Simulation summary

Calculations on the point defect Rh_Si in chalcopyrite magnesium silicon phosphide (I-42d) (1 in 10) with DFT (PBEsol) (remark: doubtful: the moment doesn't fit the electron count, so bands are partly filled on this k-mesh) yield a net spin moment of the cell of 0.687 μB and a largest spin moment on one atom of 0.185 μB.
With rVV10, we obtain for the point defect Cr_Ge in orthorhombic copper germanate (1 in 6) (remark: not the ground state; doubtful: two programs disagree under rVV10) a net spin moment of the cell of 6 μB.
With EV93, we obtain for the point defect P_Se (site 3 of 7) in Al3Ga5SSe7 (P3m1) (14.3% P) (remark: doubtful) a net spin moment of the cell of 0.225 μB and a largest spin moment on one atom of 0.063 μB.
With r2SCAN meta-GGA, we obtain for a neutral I vacancy (site 2 of 2) in LaBrI2 (P21/m) (32-atom cell) a net spin moment of the cell of 1 μB and a largest spin moment on one atom of 0.206 μB.
With SCAN+rVV10, we obtain for a neutral K vacancy (site 1 of 2) in K3Nb2BiO9 (P-3m1) (30-atom cell) a net spin moment of the cell of 0.988 μB and a largest spin moment on one atom of 0.096 μB.
Calculations on the point defect Ag_In in indium(III) nitride (InN) (1 in 18) with mBEEF yield a net spin moment of the cell of 2.074 μB and a largest spin moment on one atom of 0.395 μB.
Calculations on the neutral point defect Va_Br (site 2 of 2) in Br3ClPdTl2 (Amm2) (28-atom cell) with r2SCAN meta-GGA yield a net spin moment of the cell of 1 μB and a largest spin moment on one atom of 0.626 μB.
Calculations on the point defect Nb_Si in low cristobalite (silicon dioxide) (6.25% Nb) with r²SCAN+D3(BJ) yield a net spin moment of the cell of 1 μB and a largest spin moment on one atom of 0.512 μB.
With N12, we obtain for the point defect Sc_Gd in M-gadolinium tantalate (1 in 4) a net spin moment of the cell of 21 μB and a largest spin moment on one atom of 6.751 μB.
With r2SCAN meta-GGA, we obtain for the neutral point defect Va_Sr (10-fold site) in Sr3Cr2O8 (strontium chromium oxide) (C2) (26-atom cell) a net spin moment of the cell of 2 μB and a largest spin moment on one atom of 0.872 μB.
With DFT (PBEsol), we obtain for the neutral point defect H_i in Na4FeO3 (sodium iron oxide) (Cc) (48-atom cell) a net spin moment of the cell of 23 μB and a largest spin moment on one atom of 3.129 μB.
Calculations on the point defect Ag_V in tetragonal zircon BVO (1 in 6) with HSE06 hybrid DFT (remark: doubtful) yield a net spin moment of the cell of 2 μB.
With vdW-DF-C09, we obtain for the neutral point defect Ni_Mg (site 1 of 3) in Mg5Ni3O8 (magnesium nickel oxide) (R-3m) (32-atom cell) a net spin moment of the cell of 14 μB and a largest spin moment on one atom of 1.533 μB.
With HSE06 hybrid DFT, we obtain for the point defect Cd_In in indium(I) bromide (InBr) (Cmcm) (1 in 12) a net spin moment of the cell of 1 μB and a largest spin moment on one atom of 0.193 μB.
Calculations on the point defect Si_P in LiMnO5P (P-1) (1 in 4) with r2SCAN meta-GGA yield a net spin moment of the cell of 1 μB and a largest spin moment on one atom of 2.446 μB.
Calculations on Fe substituting for Si in La2SiO5 (P21/c) (1 in 4) with r²SCAN+rVV10 yield a net spin moment of the cell of 4 μB and a largest spin moment on one atom of 2.901 μB.
With HSE06 hybrid DFT, we obtain for the point defect Pt_Ni in nickel cobaltite (NiCo2O4) (I41/amd) (1 in 4) a net spin moment of the cell of 8 μB, a largest spin moment on one atom of 1.745 μB and a density of states within about 0.4 eV of the Fermi level of 0.001 states/eV per atom.
With r²SCAN+D3(BJ), we obtain for the point defect C_O (4-fold site) in high-pressure clinoenstatite (magnesium metasilicate) (1 in 24) a net spin moment of the cell of 2 μB and a largest spin moment on one atom of 0.978 μB.
Calculations on the point defect As_O (5-fold site) in Cs3ReO4 (cesium rhenium oxide) (Imm2) (25% As) with r2SCAN meta-GGA yield a net spin moment of the cell of 1 μB and a largest spin moment on one atom of 0.678 μB.
Calculations on the point defect As_S (site 3 of 3) in CdMgSSe (P3m1) (1 in 9) with optB88-vdW yield a net spin moment of the cell of 1 μB and a largest spin moment on one atom of 0.537 μB.
With B1WC, we obtain for the neutral point defect Cd_Te (site 1 of 5) in Cd5MgSTe5 (P3m1) (36-atom cell) (remark: doubtful) a net spin moment of the cell of 2 μB.
With r2SCAN meta-GGA, we obtain for the point defect Eu_Ba (10-fold site) in BaBr2H (P2/m) (1 in 8) a net spin moment of the cell of 7 μB and a largest spin moment on one atom of 6.981 μB.
With DD-r²SCANH, we obtain for the point defect Co_Hf in cotunnite hafnia (12.5% Co) a net spin moment of the cell of 3 μB and a largest spin moment on one atom of 3.043 μB.
With HISS, we obtain for a neutral vanadium-on-Mo antisite (next to 6 S) in Mo3S6Se2V (Cm) (24-atom cell) a net spin moment of the cell of 3.027 μB and a largest spin moment on one atom of 1.307 μB.
With BEEF-vdW, we obtain for the point defect Br_Se (site 4 of 4) in aluminum monoselenide (AlSe) (P63mc) (1 in 24) a net spin moment of the cell of 0.969 μB and a largest spin moment on one atom of 0.030 μB.
With r²SCAN+rVV10, we obtain for the neutral point defect As_In (site 3 of 7) in As4In7PSb2 (R3m) (42-atom cell) a net spin moment of the cell of 0.000 μB and a largest spin moment on one atom of 0.000 μB.
With N12, we obtain for the neutral point defect Va_Rb in Br2CdCl2Rb2 (I4/mmm) (35-atom cell) a net spin moment of the cell of 0.999 μB and a largest spin moment on one atom of 0.123 μB.
Calculations on Mo substituting for Cu in delafossite CuInO2 (R-3m) (1 in 7) with WC (remark: doubtful: the moment doesn't fit the electron count, so bands are partly filled on this k-mesh) yield a net spin moment of the cell of 4.603 μB and a largest spin moment on one atom of 3.438 μB.
Calculations on the neutral point defect Va_Mn (4-fold site) in Mn4SnO8 (manganese tin oxide) (C2/m) (26-atom cell) with DFT (PBEsol) (remark: not the ground state) yield a net spin moment of the cell of 25 μB and a largest spin moment on one atom of 3.517 μB.
Calculations on the point defect Zn_Ta in LiNbO3-type lithium tantalate (1 in 8) with PBEsol+U yield a net spin moment of the cell of 3 μB and a largest spin moment on one atom of 0.626 μB.
With DFT (PBEsol), we obtain for the point defect Cu_Al in magnesium aluminum oxide spinel (Fd-3m) (1 in 16) a net spin moment of the cell of 1.998 μB and a largest spin moment on one atom of 0.883 μB.
With r2SCAN meta-GGA, we obtain for the neutral point defect In_Sb (site 2 of 3) in AlAs3In5Sb3 (P3m1) (36-atom cell) (remark: doubtful) a net spin moment of the cell of 0.445 μB and a largest spin moment on one atom of 0.070 μB.